DFT results

orthorhombic chromium monoboride, +3% shear deformation between [001] and [100] / PET-OMat-S (machine-learned potential) / E_strained − E_unstrained: 6.143 meV atom⁻¹ / shearing stress (τ): 7.952 GPa